| Formula | Method | Remark | Result |
|---|---|---|---|
| Mg3Pt on amorphous HfO2 | DFT (r2SCAN) | a learned potential made the glass | Φm,vac (separated metal slab) 3.41 eV |
| OsRh/a-HfSiO4 interface | DFT (r2SCAN) | a learned potential made the glass | Φm,vac (separated metal slab) 4.63 eV; ideal work of separation with unrelaxed surfaces 0.978 J/m² |
| MoSn/a-Al2O3 interface | DFT (r2SCAN) | a learned potential made the glass | Φm,vac (separated metal slab) 4.42 eV; ideal work of separation with unrelaxed surfaces 0.316 J/m² |
| HfLa/a-HfSiO4 interface | DFT (r2SCAN) | a learned potential made the glass | Φm,vac (separated metal slab) 2.65 eV; ideal work of separation with unrelaxed surfaces 2.48 J/m² |
| La3Ir/a-ZrO2 interface | DFT (r2SCAN) | a learned potential made the glass | Φm,vac (separated metal slab) 2.70 eV |
| Au3Mn/a-HfO2 interface | DFT (r2SCAN) | a learned potential made the glass | Φm,vac (separated metal slab) 4.80 eV; ideal work of separation with unrelaxed surfaces 0.762 J/m² |
| Al/a-HfSiO4 interface | DFT (r2SCAN) | a learned potential made the glass | Φm,vac (separated metal slab) 4.14 eV; ideal work of separation with unrelaxed surfaces 1.37 J/m² |
| AlTi on amorphous HfO2 | DFT (r2SCAN) | a learned potential made the glass | Φm,vac (separated metal slab) 3.81 eV; ideal work of separation with unrelaxed surfaces 2.50 J/m² |
| CaMg on amorphous HfO2 | DFT (r2SCAN) | a learned potential made the glass | Φm,vac (separated metal slab) 2.84 eV |
| AuPd/a-Al2O3 interface | DFT (r2SCAN) | a learned potential made the glass | Φm,vac (separated metal slab) 5.11 eV; ideal work of separation with unrelaxed surfaces 0.760 J/m² |
| HfZr/a-Al2O3 interface | DFT (r2SCAN) | a learned potential made the glass | Φm,vac (separated metal slab) 3.48 eV; ideal work of separation with unrelaxed surfaces 3.80 J/m² |
| RuTa/a-HfSiO4 interface | DFT (r2SCAN) | a learned potential made the glass | Φm,vac (separated metal slab) 4.09 eV; ideal work of separation with unrelaxed surfaces 1.86 J/m² |
| AlTi/a-Al2O3 interface | DFT (r2SCAN) | a learned potential made the glass | Φm,vac (separated metal slab) 3.95 eV; ideal work of separation with unrelaxed surfaces 1.87 J/m² |
| Au3Ti on amorphous Al2O3 | DFT (r2SCAN) | a learned potential made the glass | Φm,vac (separated metal slab) 4.22 eV; ideal work of separation with unrelaxed surfaces 1.60 J/m² |
| Os3Ta/a-ZrO2 interface | DFT (r2SCAN) | a learned potential made the glass | Φm,vac (separated metal slab) 4.49 eV; ideal work of separation with unrelaxed surfaces 3.30 J/m² |
| BaW on amorphous Al2O3 | DFT (r2SCAN) | a learned potential made the glass | Φm,vac (separated metal slab) 2.28 eV; ideal work of separation with unrelaxed surfaces 2.16 J/m² |
| Os3Ta/a-HfO2 interface | DFT (r2SCAN) | a learned potential made the glass | Φm,vac (separated metal slab) 4.49 eV; ideal work of separation with unrelaxed surfaces 2.68 J/m² |
| Au3Ca/a-Al2O3 interface | DFT (r2SCAN) | a learned potential made the glass | Φm,vac (separated metal slab) 2.78 eV; ideal work of separation with unrelaxed surfaces 1.64 J/m² |
| Mg3Ca on amorphous HfSiO4 | DFT (r2SCAN) | a learned potential made the glass | Φm,vac (separated metal slab) 2.85 eV |
| IrNi/a-HfO2 interface | DFT (r2SCAN) | a learned potential made the glass | Φm,vac (separated metal slab) 4.63 eV; ideal work of separation with unrelaxed surfaces 2.07 J/m² |
| Al3Pt/a-Al2O3 interface | DFT (r2SCAN) | a learned potential made the glass | Φm,vac (separated metal slab) 4.16 eV; ideal work of separation with unrelaxed surfaces 1.89 J/m² |
| Ru3Pt/a-Al2O3 interface | DFT (r2SCAN) | a learned potential made the glass | Φm,vac (separated metal slab) 4.80 eV; ideal work of separation with unrelaxed surfaces 1.42 J/m² |
| AgHf on amorphous Al2O3 | DFT (r2SCAN) | a learned potential made the glass | Φm,vac (separated metal slab) 3.78 eV; ideal work of separation with unrelaxed surfaces 1.55 J/m² |
| AlBa/a-HfSiO4 interface | DFT (r2SCAN) | a learned potential made the glass | Φm,vac (separated metal slab) 2.26 eV; ideal work of separation with unrelaxed surfaces 1.94 J/m² |